DFT results

| formula | space group | system | functional | calculated energy band gap [eV] | experimental value |
|---|---|---|---|---|---|
| Cd2OSe | I-42d | - | HSE06 | 0.83 | - |
| TaMn2S6 | C2/m | - | HSE12 | 0.00 | - |
| rhombohedral NiCo<sub>2</sub>Ge<sub>2</sub> | R3m | under an applied pressure of 8 GPa | PBEsol | 0.00 | - |
| cubic perovskite lithium barium fluoride | - | - | HSE06 | 8.79 | band gap = 9.8 eV |
| rhombohedral Al<sub>2</sub>CO (aluminum monoxycarbide) | R-3m | under an applied pressure of 3 GPa | HSE06 | 1.83 | - |
| monoclinic HfRbCsBr<sub>4</sub>I<sub>2</sub> | Cm | - | LDA | 2.51 | - |
| PtCo4Pd | P2/m | - | PBEsol+DMFT | 0.00 | - |
| YSn3Sb4 | Pm-3m | - | r²SCAN | 0.00 | - |